DFT results

[PBE] HfNiGeSi (space group Pmn21): calculated band gap = 0.00 eV
[mBJ] Sr2BiNbO6 (space group I4/m), at 7.5 GPa: mean electron effective mass = 0.67 m_e